compound, space group, functional, bulk modulus [GPa]
TiAl₂Mn₅K₃O₁₆, P1, r2SCAN+rVV10, 77
Ba₃B₂Te₆, R3̄c, DFT-r2SCAN, 23
RuIn₂SbO₈, P2/c, DFT-r2SCAN, 184
Li4CaSeI4, P3m1, DFT-r2SCAN, 11
Cu₆LuO₈, Pm3̄, r2SCAN+U, 161
GaMo₂B₂, Cmmm, DFT-r2SCAN, 250
CrVO(PO4), C2/c, DFT-r2SCAN, 173
VBrF₂, I4₁/amd, r2SCAN+U, 54
Co3Ni24Ge5, Pm-3m, DFT-r2SCAN, 211
SiP₂O₇, P2₁, DFT-r2SCAN, 111
InBiO₂, P6₃/mmc, r2SCAN+rVV10, 130
CrV₂Zr₃As₃, I4/mmm, DFT-PBEsol, 165
GaBiO₃, Pnma, DFT-r2SCAN, 185
Fe3Cu2ZnAl4, Pmmm, DFT-r2SCAN, 105
SnIn₂CdSb₄, Pmn2₁, r2SCAN+rVV10, 45
BiIn₃Te, P2₁/m, r2SCAN+rVV10, 23